Simulation summary

Q: What does DFT-r2SCAN give for a (110)-oriented TaCs2Br6 surface (Fm-3m, cubic) (7.5 Å thick)?
A: The surface energy is 0.1 J/m².